DFT results

## Ni2Mn3O8 (C2/m)
the RPA on the spins' coupling (on r2SCAN+U's orbitals) results
energy of antiparallel relative to parallel spins in the random phase approximation: -70 meV per magnetic atom